DFT results

compound; space group; case; method; remark; result
reaction Ru(C6H6)(chd)* → Ru(cyclo[CCHCHCHCHCH])(chd)* + H* on Ru(0001) precovered with 2.5 CN per nm²; -; 1.59 nm² cell, chd: 1,3-cyclohexadiene; optB88-vdW//rev-vdW-DF2; "the same calculation in rev-vdW-DF2 missed its lab check on clean surfaces' barriers; the clean surface's cell may differ in width"; change in apparent activation energy relative to the clean surface, both measured from the gas phase -0.30 eV
rocksalt MgO; -; substitutional Li on the Mg site (LiMg), N_defect = 1e20 cm^-3, charge state -1, free-carrier scattering omitted; HSE06 (partly with r²SCAN force constants) + T-matrix and Boltzmann transport; "the same calculation in r2SCAN missed its lab check on dopants that give free carriers; the defect's scattering is probably a little low"; "reduction in lattice thermal conductivity at 300 K 8.6 %; 1/κ_defective − 1/κ_pristine at 300 K 1.7 m K/kW"
a free-standing (001) film of 7 cation layers cut from tetragonal (P42/nmc) Hf0.5Zr0.5O2; -; indexed on a 3.6 × 3.6 × 5.2 Å cell, Hf and Zr in alternate planes, bare; HSE06 on r²SCAN+rVV10 geometries; not checked against measurements; "specific surface energy (mean of both faces) 1.30 J m-2; energy above the bulk monoclinic (P21/c) polymorph 420.9 meV per cation; relative energy of the parent bulk polymorph, referenced to bulk monoclinic P21/c 124.3 meV per cation; absolute value of the vacuum-level discontinuity across the film 0.01 eV"
gaseous LaCp2(vinyl); -; -; PBE0-D3(BJ); -; "electric dipole moment 2.44 D; HOMO eigenvalue -6.24 eV; computed HOMO/LUMO gap, ΔE_H-L 4.94 eV; ZPE correction to the electronic energy 542.0 kJ/mol; entropy at 298 K and standard pressure 494 J/(mol K); harmonic wavenumber of the most intense infrared absorption 783 cm-1"
gaseous YCl3(NCMe); -; name: (acetonitrile)trichloroyttrium; ωB97M-V//ωB97X-D3(BJ); -; RMS orbital radius of the additional electron in the relaxed negative ion 1.8 angstrom
gas-phase reaction BiH2(hmds) → BiH2 + hmds; -; hmds: bis(trimethylsilyl)amido; a collision-limit estimate on r²SCAN-D4//PBE0-D3(BJ); not checked against measurements; "upper bound on log10(k∞/s⁻¹) at 200 °C -4.1; upper bound on log10(k∞/s⁻¹) at 300 °C 0.0; upper bound on log10(k∞/s⁻¹) at 400 °C 2.8"
(0001) face of wurtzite-structure ZnO after hydroxylation, carrying 5.6 OH bridges per nm²; -; "surface Zn atom (bonded to 4 O, and to Cl of the adsorbate; 1.2 Å below the adsorbate-free surface's top heavy atom) beside reacted BCl3 (split into BCl (on O) and 2 × Cl (on Zn)), surface concentration Γ = 0.92 nm⁻²"; r²SCAN ΔSCF on r²SCAN+rVV10 geometries; "its lab check passed, but had no case like this; the slab has an unscreened polarization field; the slab's own field lowers the top's lines by roughly 0.2 eV against the substrate's; other products may be lower"; "zinc 2p3/2 core-electron binding energy shift (ΔCEBE) from the same level in the substrate 0.21 eV; Zn 2p3/2 core-level shift excluding final-state screening, relative to the same line of the substrate -0.06 eV"
the reaction SiH3F* → SiH3* + F* on W(110); -; -; RPBE//rev-vdW-DF2; not checked against measurements; reaction energy at infinite separation of the adsorbed species 0.42 eV
c-Si; -; Co interstitial defect (Co_i), charge +1, spin 1, about Td symmetry, nucleus: Si with 4 Si at 2.35 to 2.36 Å, 4.52 Å from the atom with the most spin, mean of 12 alike; r²SCAN on HSE06 geometries; the isotropic part lacks core polarization; "²⁹Si isotropic hf coupling (A_xx + A_yy + A_zz)/3 -4.10 MHz; A_dip(²⁹Si) (A∥ = A_iso + 2A_dip) -0.70 MHz"
free-standing HfO2 slab (parent phase: polar orthorhombic Pca21, orientation: (001), cation layers: 6); -; polar axis c, each 1 by 2 cell of 52 Å² takes up 2 OH⁻ on the positive face and as many H⁺ on the negative, and has 1 O vacancy plus mid-film doping with 1 Ca for Hf; PBEsol on r²SCAN+rVV10 geometries; not checked against measurements; solution energy (taking up rock-salt CaO and giving off monoclinic HfO2) -0.201 eV per Ca
amorphous Ga-Zn oxide (Ga:Zn = 1:5); -; "Zn atom (bonded to 4 O; to 5 O without the defect; 3.09 Å from the defect) at interstitial H (charge +1; as a hydroxyl; nearest metals Zn at 2.4 Å, Zn at 2.4 Å, Zn at 2.6 Å, Zn at 2.8 Å and Zn at 2.8 Å)"; LAK on r²SCAN geometries; "such values missed their lab check; a learned potential made the glass; includes a lasting rearrangement of the glass; the sign means little, as η is near 1"; ⁶⁷Zn quadrupolar coupling constant C_Q -21.0 MHz
the gas-phase dissociative ionization e⁻ + HfF4(NMe3) → HfF3(NMe3) + F⁺ + 2 e⁻; -; -; ωB97M-V//ωB97X-D3(BJ); not checked against measurements; thermodynamic energy threshold E_thr at 0 K 24.52 eV
gaseous MoCl2I; -; name: dichloroiodomolybdenum; ωB97M-V without VV10//ωB97X-D3(BJ); -; μ 0.35 D
B2Mo3; #127; -; PBEsol; not checked against measurements; "resistivity–mean free path product for transport along a, constant-λ approximation 7.99 ×10⁻¹⁶ Ω m²; ρλ along the c axis at constant λ 11.1 ×10⁻¹⁶ Ω m²; directionally averaged resistivity–mean free path product, constant-λ approximation 8.82 ×10⁻¹⁶ Ω m²"
a-Al2O3 (7.2 OH/nm²); -; "surface Al atom (bonded to 5 O, and to N of the adsorbate; 1.8 Å below the adsorbate-free surface's top heavy atom) beside intact adsorbed NMe3, surface concentration Γ = 0.90 nm⁻²"; r²SCAN ΔSCF on r²SCAN+rVV10 geometries; "one small patch, and a learned potential made the glass; the surface is metastable, as it has a lower form; its calibration, in a metal, may not carry over"; Al 2p3/2 core ionization energy (relative to the vacuum level of the surface with no adsorbate, calibrated using one experimental peak) 79.78 eV
dissociation AlH(Me-amd)* → AlH* + Me-amd* on the Al/Ir-terminated IrAl(110) surface; -; Me-amd: N,N'-dimethylacetamidinate; RPBE//rev-vdW-DF2; "this method puts whole depositions too far uphill; a bond is so stretched that an adsorbate may be little more than its pieces"; reaction energy at infinite separation of the adsorbed species 1.59 eV
O(2×1)/Mo(110) with threefold-hollow adsorption at θ_O = 0.5; -; "O atom (bonded to H and O, and to Mo of the surface; donating an H bond to O) of intact adsorbed H2O2, surface concentration Γ = 0.89 nm⁻²"; r²SCAN ΔSCF on r²SCAN+rVV10 geometries; "not checked against measurements; at best metastable, as a reacted form is lower"; "O 1s BE shift from O bonded to H and O in H2O2 vapor, with the adsorbate-free surface's WF added -2.65 eV; initial-state part of the O 1s shift (relative to O bonded to H and O in gaseous H2O2, after adding the adsorbate-free surface's work function) 2.55 eV; final-state (screening) part of the O 1s shift (relative to O bonded to H and O in gaseous H2O2, after adding the adsorbate-free surface's work function) -5.20 eV"
gas-phase reaction Sn(NEt2)4 + NH3 → Sn(NH2)(NEt2)3 + HNEt2; -; -; ωB97M(2)//PBE0-D3(BJ); "not checked against measurements; the barrier from the reactants' complex may be much higher"; enthalpy of activation at 298 K (one step, relative to separated reactants) 43.1 kJ/mol
In-Ga-Zn oxide (amorphous, 1:4:1 metal atomic ratio); -; "O vacancy (charge +1; the missing O was bonded to 3 Ga; nearest metals Ga at 1.8 Å, Ga at 2.0 Å, Ga at 2.2 Å, Ga at 3.1 Å and Zn at 3.1 Å)"; HSE06; "not checked against measurements; a learned potential made the glass; it may ionize in a larger cell"; ΔE vs. the mean of the q+1 and q−1 charge states (state q never stable if ΔE > 0) 0.60 eV
second transition state in the aqueous cleavage of the B-O bond of B(OH)2-OSi(OH)3 (a cluster model of borosilicate glass) by H2SO4; -; "3 further explicit waters, etchant at 1 mol/L, its parts already together, associative path; at this point: 2 H transfers"; ωB97M-V/SMD//B3LYP-D4; -; "Wiberg index of the scissile B–O bond to the leaving group 0.62; net atomic charge of the boron centre from intrinsic atomic orbitals 0.88 e; leaving O atom charge (IAO) -0.80 e"
amorphous InGaZnO4 quenched at 270 K/ps; -; "O atom (of a hydroxyl; neighbours Ga at 1.93 Å (which has 4 O), Ga at 2.05 Å (5 O), In at 2.57 Å (5 O); H at 0.982 Å; 0.98 Å from the defect) at interstitial H (charge +1; as a hydroxyl; nearest metals Ga at 2.3 Å, Ga at 2.5 Å, In at 3.2 Å, Ga at 3.4 Å and In at 3.5 Å)"; r2SCAN; "such values missed their lab check; a learned potential made the glass; includes a lasting rearrangement of the glass; the sign means little, as η is near 1"; "¹⁷O NMR quadrupolar coupling parameter C_Q 5.51 MHz; EFG tensor asymmetry 0.93"
In-doped wurtzite Ga0.75Sc0.25N with In on 12.5% of cation sites; -; zero pressure, single Ga30Sc12In6N48 SQS realization, uniform (no nucleation or domain walls) switching through the layered hexagonal structure; r²SCAN+rVV10; not checked against measurements; "ferroelectric switching barrier 247.6 meV per formula unit; ΔE between final and initial polarization states, E_final − E_initial, with dopants kept on their original sites 4.3 meV per formula unit; spontaneous polarization P_s (half the switched charge along c) 118.3 μC cm⁻²"
PF3 adsorbed on Rh(111) precovered with 5.1 P per nm²; -; 1.57 nm² cell; RPBE//rev-vdW-DF2; "the same calculation in rev-vdW-DF2 missed its lab check on clean surfaces; the surface itself rearranges; the clean surface's cell may differ in width"; shift in adsorption energy vs. the clean surface (positive if weaker) 0.56 eV
rutile O2Ti; -; Ru interstitial defect (Ru_i), chemical potentials referenced to the elemental phases; HSE06; "a lower state may be missing; an unsure finite-size correction; a hybrid suits this metal reservoir poorly; not checked against measurements"; energy of formation for net charge +6 with the electron chemical potential at the VBM -9.08 eV
wurtzite AlN co-doped with Mg (4.17% of cation sites) and Ti (4.17% of cation sites); -; stress-free, one Al44Mg2Ti2N48 SQS, most favourable unconstrained ferroelectric reversal path identified in a cell of 48 f.u.; PBEsol; not checked against measurements; ferroelectric switching barrier 85.9 meV per formula unit
gas-phase reaction MnI(CO)5 → MnI(CO)4 + CO; -; -; r²SCAN-D4//PBE0-D3(BJ); this method missed its lab check; BDE at 298 K 139.6 kJ/mol
monoclinic CoGe; -; r2SCAN-relaxed structure, b < c < a; HSE06 + Boltzmann transport with a constant mean free path; not checked against measurements; "transverse orbital magnetoresistance Δρ/ρ at Bλ = 100 T nm (averaged over three axes) 0.41 %; transverse orbital magnetoresistance Δρ/ρ at Bλ = 1000 T nm (averaged over three axes) 16 %; orbital LMR at B × MFP = 100 T nm (mean of three axes) 0.25 %; orbital LMR at B × MFP = 1000 T nm (mean of three axes) 11 %"
the aqueous cleavage of the Si-N bond of Si(OH)3-N(SiH3)2 (a cluster model of silicon nitride) by water (helped by NH3); -; 3 further explicit waters, etchant at 1 mol/L, associative path; ωB97M-V/SMD//B3LYP-D4; this method missed its lab check; "Gibbs free energy of the reactant complex relative to the separated reactants at 25 °C 14.1 kJ/mol; G_rel of the Si–O bond-forming, H-transfer transition state TS1 (25 °C, zero at separated reactants) 58.6 kJ/mol; G_rel of the intermediate (adduct, 25 °C, separated reactants as reference) 45.5 kJ/mol; ΔG(separated reactants → TS2) for Si–N bond cleavage with transfer of hydrogen at 25 °C 75.0 kJ/mol; free energy of the product complex with respect to the isolated reactants at 25 °C -0.3 kJ/mol"
amorphous Si2N2O (1.7 NH2/nm², 3.4 OH/nm², 3.4 NH/nm²); -; reaction O-H* + SiHCl3 → O-SiHCl2* + HCl, 1.18 nm² supercell, gas pressure 10 Pa; transition-state theory on r²SCAN+rVV10; "this method missed its lab check on sticking probabilities; its edge-sharing tetrahedra may be unusually reactive; one patch of a glass that a learned potential made; the adsorbed by-product has given its proton to another atom; the slab has a lower form"; log10(k_rev/s⁻¹) at 250 °C 1.5
AlN(0001) terminated by 75% Al-NH2 and 25% Al-NH3, following the surface step N-H(s) + MoF6 → N-MoF5(s) + HF; -; reaction MoF5* + H2 → MoHF4* + HF, cell footprint 1.00 nm²; ωB97M-V//r²SCAN+rVV10; "not checked against measurements; a lower path may exist; the polar slab has an unscreened field; the precursor's own reaction is doubtful; the reference surface relaxed to a lower form"; "barrier height measured from the adsorbed state 1.54 eV; ΔE_TS (vs. separated reactants) 1.44 eV"
L12 Al3Lu; -; r2SCAN-relaxed structure; PBEsol; -; mean Fermi velocity v_F 9.48 ×10⁵ m/s
BBB on the Al/Ni-terminated (110) surface of NiAl; -; -; rev-vdW-DF2; -; "net atoms-in-molecules (AIM) charge of the adsorbate -1.60 e; ΔΦ upon adsorption (1 adsorbate per 0.94 nm²) 0.36 eV; highest unscaled harmonic adsorbate frequency ω_max 1214 cm-1"